Calculated properties

Crystal, Space group, Case, Method, Result
CsHI2, I4/mcm, -1.5% uniaxial strain along [100], SevenNet-0 (machine-learned potential), E(ε) − E(0) 0.581 meV/atom; uniaxial stress σ (positive in tension) -0.259 GPa
La4As2SSe2, C2/m, "+2% uniaxial strain along [010], other dimensions held", CHGNet 0.3.0 (machine-learned potential), E(ε) − E(0) 2.955 meV/atom; uniaxial stress σ (positive in tension) 1.520 GPa
NaAlSi, P4/nmm, -1% biaxial strain in the (001) plane, PET-OMat-S (machine-learned potential), E(ε) − E(0) 1.243 meV/atom; direction-averaged in-plane stress σ_ip (positive for tension) -0.967 GPa
NaCaLuH6, P-6, +1.6% biaxial strain in the (11-20) plane, BEEF-vdW, E(ε) − E(0) 1.733 meV/atom; direction-averaged in-plane stress σ_ip (positive for tension) 1.694 GPa